Computed values

r2SCAN+rVV10 predicts that Ag6Sn3Ge4Si3P12 (R3) has a volume per atom of 20.0 A^3/atom.
r2SCAN+U gives pyrochlore Dy2V2O7 a volume per atom of 11.3 A^3/atom.
r2SCAN gives LiY3C (Pm-3m) a volume per atom of 24.8 A^3/atom.
r2SCAN+rVV10 predicts that IrSiS (P21/c) has a volume per atom of 15.6 A^3/atom.